Simulation summary

Formula; Space group; Theory; Remark; Result
MgLu3O; Pm-3m, No. 221; MACE-MPA-0 (machine-learned potential); -; "longitudinal speed of sound in a polycrystal 3.866 km/s; transverse speed of sound in a polycrystal 2.067 km/s; elastic Debye temperature 247.3 K"
CaHgIn2F10; P-1, No. 2; HSE06; doubtful; hole mass (harmonic mean over directions) 4.079 m_e